At the r2SCAN meta-GGA level, ZnFe₃ in Fm3̄m (remark: doubtful: the cell is unstable against strain in DFT) shows a G_H of 48.50 GPa, a VRH Young's modulus of 132.0 GPa, a second-order elastic constant C11 of 174.1 GPa, a second-order elastic constant C12 of 150.2 GPa, a second-order elastic constant C44 of 110.8 GPa and a VRH Poisson's ratio of 0.361. At the PET-OMat-S (machine-learned potential) level, AgNi₄Se₈ in F4̄3m shows a G_H of 19.53 GPa, a VRH Young's modulus of 52.71 GPa, a second-order elastic constant C11 of 76.86 GPa, a second-order elastic constant C12 of 48.98 GPa, a second-order elastic constant C44 of 24.48 GPa and a VRH Poisson's ratio of 0.349. According to MACE-MPA-0 (machine-learned potential), Cd2HgO3 in Imm2 has a G_H of 14.41 GPa, a VRH Young's modulus of 40.95 GPa, a VRH Poisson's ratio of 0.421, a polycrystalline longitudinal sound velocity of 3.778 km/s, a shear sound speed (polycrystalline) of 1.393 km/s and a Debye temperature from elastic constants of 180.9 K. According to MACE-MPA-0 (machine-learned potential), Ta₃NbB₄ in Pmm2 has a G_H of 211.1 GPa, a VRH Young's modulus of 525.9 GPa, a VRH Poisson's ratio of 0.246, a polycrystalline longitudinal sound velocity of 7.118 km/s, a shear sound speed (polycrystalline) of 4.133 km/s and a Debye temperature from elastic constants of 606.6 K. According to PET-OMat-S (machine-learned potential), Sc4MnRu in Pmmn has a G_H of 30.51 GPa, a VRH Young's modulus of 79.48 GPa, a VRH Poisson's ratio of 0.302, a polycrystalline longitudinal sound velocity of 4.758 km/s, a shear sound speed (polycrystalline) of 2.531 km/s and a Debye temperature from elastic constants of 312.7 K. At the vdW-DF2 level, AuI in Cmcm shows a G_H of 3.63 GPa, a VRH Young's modulus of 9.62 GPa and a VRH Poisson's ratio of 0.325. According to r2SCAN meta-GGA, Ti₃NbP₂ in I4mm has a G_H of 95.15 GPa, a VRH Young's modulus of 241.4 GPa, a second-order elastic constant C11 of 254.2 GPa, a second-order elastic constant C12 of 136.2 GPa, a second-order elastic constant C13 of 108.6 GPa and a second-order elastic constant C33 of 359.2 GPa. According to MACE-MPA-0 (machine-learned potential), In₃AlY₄O₁₂ in P1̄ has a G_H of 66.92 GPa, a VRH Young's modulus of 175.9 GPa, a VRH Poisson's ratio of 0.314, a polycrystalline longitudinal sound velocity of 6.418 km/s, a shear sound speed (polycrystalline) of 3.340 km/s and a Debye temperature from elastic constants of 476.7 K. At the MACE-MPA-0 (machine-learned potential) level, Zn₃Co₄Mg in P4/mmm (remark: doubtful: it relaxed to a cell whose proportions differ from the given one's by over 8%) shows a G_H of 40.72 GPa, a VRH Young's modulus of 109.9 GPa, a second-order elastic constant C11 of 157.2 GPa, a second-order elastic constant C12 of 115.5 GPa, a second-order elastic constant C13 of 113.5 GPa and a second-order elastic constant C33 of 121.8 GPa. According to PET-MAD-S 1.6 (machine-learned potential), Ga₃InPSb₃ in Amm2 has a G_H of 28.92 GPa, a VRH Young's modulus of 73.17 GPa, a VRH Poisson's ratio of 0.265, an empirically estimated Vickers hardness of 4.367 GPa, a polycrystalline longitudinal sound velocity of 4.117 km/s and a shear sound speed (polycrystalline) of 2.328 km/s. According to rigid-ion Morse (force field), Sc2Ti2O7 in Fd-3m has a G_H of 79.56 GPa, a VRH Young's modulus of 208.6 GPa, a second-order elastic constant C11 of 384.7 GPa, a second-order elastic constant C12 of 83.53 GPa, a second-order elastic constant C44 of 50.37 GPa and a VRH Poisson's ratio of 0.311. At the MACE-MPA-0 (machine-learned potential) level, Zn₄Cu₃Mn in P4/mmm shows a G_H of 36.79 GPa, a VRH Young's modulus of 98.75 GPa, a second-order elastic constant C11 of 152.0 GPa, a second-order elastic constant C12 of 56.67 GPa, a second-order elastic constant C13 of 101.7 GPa and a second-order elastic constant C33 of 117.2 GPa. At the PET-OMat-S (machine-learned potential) level, Ga₁₀Cu₂MoW₃ in P4/mmm shows a G_H of 80.37 GPa, a VRH Young's modulus of 202.7 GPa, a second-order elastic constant C11 of 309.0 GPa, a second-order elastic constant C12 of 62.10 GPa, a second-order elastic constant C13 of 69.70 GPa and a second-order elastic constant C33 of 256.3 GPa. According to PET-OMat-S (machine-learned potential), Cu₅Pt₆Co in Immm has a G_H of 63.80 GPa, a VRH Young's modulus of 171.8 GPa, a VRH Poisson's ratio of 0.346, a polycrystalline longitudinal sound velocity of 4.175 km/s, a shear sound speed (polycrystalline) of 2.026 km/s and a Debye temperature from elastic constants of 282.8 K. At the r2SCAN meta-GGA level, FeSc₃O₆ in R3̄ (remark: not the ground state) shows a G_H of 82.39 GPa, a VRH Young's modulus of 215.5 GPa, a second-order elastic constant C11 of 313.2 GPa, a second-order elastic constant C12 of 117.9 GPa, a second-order elastic constant C13 of 140.7 GPa and a second-order elastic constant C33 of 257.3 GPa. At the PET-OMat-S (machine-learned potential) level, Mo₄V₉ in R3̄m shows a G_H of 62.25 GPa, a VRH Young's modulus of 169.1 GPa, a second-order elastic constant C11 of 286.1 GPa, a second-order elastic constant C12 of 149.1 GPa, a second-order elastic constant C13 of 157.7 GPa and a second-order elastic constant C33 of 281.9 GPa.